Simulation summary

Mo (Im-3m, #229), Zn replacing Mo at the peak of the γ-surface path for a 1/2[1-11] displacement on (110)
functional: PBEsol on r2SCAN geometries
remark: not checked against measurements
E_seg at the site nearest the fault plane, negative for binding: -0.548 eV

amorphous Ga-Zn-O with Ga:Zn = 1:2, Zn atom (bonded to 5 O and 1 H; to 5 O without the defect; 1.80 Å from the defect) at interstitial H (charge -1; as H on metal; nearest metals Ga at 1.6 Å, Zn at 1.8 Å, Zn at 2.8 Å, Ga at 2.9 Å and Ga at 2.9 Å)
functional: HSE06 on r2SCAN geometries
remark: such values missed their lab check; a learned potential made the glass; usually not the lowest form at this charge
⁶⁷Zn quadrupolar coupling constant C_Q: -7.3 MHz